Simulation summary

HfO2 [P21/c], Ti migration by the interstitial mechanism, monoclinic, charge +4 by r2SCAN → migration barrier (along [1 0 1]) 2.39 eV, upper bound on the migration barrier (in all three dimensions) 2.65 eV
HfZrO4, F migration by the interstitial mechanism, ordered ferroelectric, charge -1 by RPA+ on r2SCAN's orbitals (remark: this method missed its lab check) → migration barrier (along [0 0 1]) 0.82 eV
BAs [F-43m], Au migration by the interstitial mechanism, zinc-blende, charge +1 by r2SCAN → migration barrier (in all three dimensions) 0.68 eV
Ga2O3 [C2/m], Hf migration by the vacancy mechanism, β-phase, on Ga's site, paired with a vacancy of Ga, charge -2 by r2SCAN (remark: r2SCAN's barrier changed by -0.35 eV from the smaller supercell to the larger, so it may not be converged in the cell's size) → migration barrier (along [0 1 0]) 2.43 eV, top of the highest hop in which the guest moves 2.43 eV, upper bound on the migration barrier (within the (0 0 1) plane) 3.25 eV, upper bound on the migration barrier (in all three dimensions) 3.85 eV
HgCd<sub>2</sub>O<sub>3</sub> [R-3m], interstitial cadmium (Cd<sub>i</sub>) diffusion, ion charge: 2, path: the easiest by HSE06 on a learned potential's paths → migration barrier 0.38 eV
rhombohedral YOF, interstitial chromium (Cr<sub>i</sub>) diffusion, q = +3, unpaired electrons: 3 by r2SCAN (remark: r2SCAN's barrier changed by +0.56 eV from the smaller supercell to the larger, so it may not be converged in the cell's size; In r2SCAN the search met a form with two or more host atoms on other elements' sites, 2.6 eV under the path's top) → migration barrier (within the (0 0 1) plane) 3.35 eV, upper bound on the migration barrier (in all three dimensions) 4.20 eV
Si, silicon-vacancy-assisted migration of silicon-site arsenic, q = -1, unpaired electrons: 2 by r2SCAN (remark: If the spin changes on the way, to 0 unpaired electrons, the barrier in r2SCAN could be as low as 1.15 eV; If the spin changes on the way, to 0 unpaired electrons, the barrier in HSE06 could be as low as 1.19 eV; this method missed its lab check) → migration barrier (in all three dimensions) 1.35 eV
α-Cu<sub>2</sub>V<sub>2</sub>O<sub>7</sub>, Va<sub>Cu</sub> migration, ion charge: 2, path: the easiest by HSE06 on a learned potential's paths → migration barrier 1.09 eV
L12 ScAl<sub>3</sub> [Pm-3m], V<sub>Al</sub> migration, path: the easiest by r2SCAN on a learned potential's paths → migration barrier 1.04 eV
ZnTe [F-43m], H migration by the interstitial mechanism, zinc-blende, charge -1 by HSE06 → migration barrier (in all three dimensions) 1.00 eV
anatase TiO<sub>2</sub>, interstitial silver (Ag<sub>i</sub>) diffusion, q = +1 by r2SCAN (remark: this method missed its lab check) → migration barrier (in all three dimensions) 0.83 eV
GaAs [F-43m], Ru migration by the interstitial mechanism, zinc-blende, charge +2 by HSE06 (remark: At the highest saddle the closed shell isn't the lowest electronic state; If the spin changes on the way, to 2 unpaired electrons, the barrier in r2SCAN in the smaller cell could be as low as 1.29 eV; If the spin changes on the way, to 4 unpaired electrons, the barrier in r2SCAN in the smaller cell could be as low as 1.36 eV) → migration barrier (in all three dimensions) 1.74 eV
GaSb, interstitial chlorine (Cl<sub>i</sub>) diffusion, q = -1 by r2SCAN → migration barrier (in all three dimensions) 1.04 eV
chalcopyrite CdSnP<sub>2</sub>, V<sub>Cd</sub> migration, ion charge: 2, path: the easiest by HSE06 on a learned potential's paths → migration barrier 1.13 eV
tetragonal SnO, interstitial lanthanum (La<sub>i</sub>) diffusion, q = +3 by r2SCAN (remark: In r2SCAN a form with the displaced host atom further from the guest, or the host further rearranged, lies up to 0.3 eV below the lowest compact form) → migration barrier (within the (0 0 1) plane) 1.50 eV
bixbyite In<sub>2</sub>O<sub>3</sub>, interstitial iron (Fe<sub>i</sub>) diffusion, q = +2, unpaired electrons: 4 by r2SCAN → migration barrier (in all three dimensions) 0.70 eV